{"compound": "diamond-cubic germanium", "system": "v_Ge center, total spin moment of 1 μB in the -3 charge state and 0 μB in the -4 charge state", "method": "HISS", "remark": "such barriers missed their lab check, and real ones can be far lower", "classical capture barrier from the configuration-coordinate curves (electron capture at charge -3) [eV]": 0.00, "Marcus capture barrier (electron capture at charge -3) [eV]": 0.00, "Marcus capture barrier (hole capture at charge -4) [eV]": 1.68}
{"compound": "diamond cubic silicon", "system": "H_i center, total spin moment of 1 μB in the 0 charge state and 0 μB in the -1 charge state, with a metastable structure in the 0 charge state", "method": "r2SCAN", "remark": "one charge is never the lowest (negative U); from an extrapolated curve; such barriers missed their lab check, and real ones can be far lower", "classical capture barrier from the configuration-coordinate curves (hole capture at charge -1) [eV]": 0.09}